{"compound": "Al6Te2SSe3", "system": "sheet", "method": "rSCAN", "remark": "doubtful", "VBM depth below vacuum [eV]": 5.96}
{"compound": "h-BN-type magnesium oxide", "system": "(0001) slab, 12.7 Å slab", "experiment": "MgO (Fm-3m): ionisation energy = 6.7 eV (MIES)", "method": "r²SCAN", "VBM depth below vacuum [eV]": 5.78}
{"compound": "ordered Sc₀.₅Al₀.₅N", "space_group": "P3m1, no. 156", "system": "(112̄0) slab, 8.3 Å slab", "method": "HSE06", "VBM depth below vacuum [eV]": 4.93}
{"compound": "AlGa₂P₂Sb", "space_group": "I4̄m2, no. 119", "system": "(100) slab, 4.1 Å slab", "method": "GGA-PBE", "VBM depth below vacuum [eV]": 4.71}
{"compound": "monoclinic indium germanate", "system": "(110) slab, 10.6 Å slab", "method": "LDA", "VBM depth below vacuum [eV]": 7.57}
{"compound": "MnZnOS", "space_group": "P3m1", "system": "(11-20) surface, 3.6 Å film", "method": "GGA-PBE", "VBM depth below vacuum [eV]": 4.06}
{"compound": "Cd₃SSeTe", "space_group": "Imm2, no. 44", "system": "(100) slab, 6.6 Å slab", "method": "PBE0@PBE", "VBM depth below vacuum [eV]": 6.28}
{"compound": "ordered Sn₀.₅Ge₀.₅Se", "space_group": "Pmc2₁, no. 26", "system": "two-dimensional (2D) nanosheet, 3 layers thick", "method": "GGA-PBE", "remark": "doubtful", "VBM depth below vacuum [eV]": 4.87}